Q: What does PBEsol give for Ce3In in Pm-3m (+1.5% biaxial strain in the (110) plane, other dimensions held)?
A: The magnetic moment is 0.61 μ_B/atom.

Task: estimate the PBEsol result for BaMnO2S in P4/mmm (cell parameters taken from BaTiO2S).
Answer: magnetic moment 0.67 μ_B/atom